Simulation summary

formula; symmetry; system; functional; remark; surface energy γ [J/m^2]; experiment
HfW7; Im-3m, #229; (2 1 1)-oriented surface; r²SCAN; -; 3.50; -
Ag2CdSnSeS3; Cm; (111) surface; r2SCAN+rVV10; -; 0.53; -
LuZn3GaO6; R3m, #160; (10-11)-oriented surface; r²SCAN; -; 1.11; -
Pd3AgBi; Cm, #8; (1 1 -2)-oriented surface; r2SCAN+rVV10; -; 1.25; -
TbTiO3F; C2/m, #12; (1 0 0)-oriented surface; r²SCAN; -; 0.68; -
K2NaMoF6; Fm-3m, #225; (1 1 0)-oriented surface; r2SCAN+U; -; 0.48; -
Ti2NbO; Cmmm, #65; (0 2 1)-oriented surface; r²SCAN; -; 2.19; -
RuO2; I41/amd; (101) surface; r²SCAN; -; 0.95; -
NbSbO5; C2/c; (10-2) surface; r2SCAN+rVV10; -; 1.14; -
thallium arsenic selenide; R3m, #160; (11-20)-oriented surface; r2SCAN+rVV10; -; 0.38; -
LaMn2Si2; I4/mmm, #139; (0 0 1)-oriented surface; r²SCAN; -; 1.47; -
ZnSe; P63mc; (21-30) surface; r²SCAN; -; 0.48; ZnSe (F-43m): surface energy = 0.6 J/m² ((110) face, fracture energy, fracture experiments)
Sr2GeSe4; Ama2; (100) surface; r2SCAN+rVV10; -; 0.55; -
NaC10NF14; P-1; (01-1) surface; r²SCAN; perhaps lowered by a distortion; 0.06; -
Sc2InS4; C2/m, #12; (2 0 -1)-oriented surface; r²SCAN; may be polar; 0.44; -
Bi2(SO4)3; C2/c; (001) surface; r²SCAN; -; 0.33; -